crystal  symmetry  system  theory  remark  result
Ta4GeSi7  P4mm  -  DFT (r2SCAN)  -  volume 14.7 Å³/atom
KNa₂RbTe₄Zr  No. 3  -  DFT (PBEsol)  -  energy of formation -0.90 eV/atom
As₂AuK₅  No. 166  -  DFT-LDA  doubtful: it includes the strain energy of another functional's geometry  energy of formation -0.50 eV/atom
Al₂N₄ScY  No. 10  -  DFT-LDA  -  volume 10.3 Å³/atom
LaLuNb₂O₈  No. 8  -  MACE-MPA-0 (machine-learned potential)  -  volume 13.8 Å³/atom
AuK₃S₂  No. 167  -  WC  doubtful: it includes the strain energy of another functional's geometry  energy of formation -0.97 eV/atom
BiK₂S₄Y  No. 10  uniaxially strained by +0.75% along [100]  hybrid DFT (HSE06)  -  lattice constant a 7.151 Å; lattice constant b 4.069 Å; lattice constant c 7.697 Å; density 3.925 g/cm³; mean distance to the nearest neighbour 2.888 Å; shortest distance from Y to its first shell of neighbours 2.773 Å
alpha-krypton difluoride  -  pressure: 8 GPa  HSE06+D3  -  volume 14.6 Å³/atom
SnPbHf2O6  R3m  -  DFT (PBEsol)  -  energy of formation -2.56 eV/atom
CuGaGe  No. 216  -  r2SCAN+rVV10  -  density of states within about 0.2 eV of the Fermi level 0.297 states/eV per atom; mean Fermi velocity 11.32 10⁵ m/s; Drude plasma energy (mean over directions) 8.011 eV; resistivity times mean free path, ρλ (mean over directions) 9.236 10⁻¹⁶ Ω m²
AlMoNbTi  No. 99  sheared by +3.6% between the [001] and [110] axes  hybrid DFT (HSE06)  -  lowest optical phonon at the zone centre (negative if imaginary) 150.1 cm⁻¹
BaFeP₂Rh  No. 119  -  hybrid DFT (HSE06)  without LO-TO splitting  top optical phonon 413 cm-1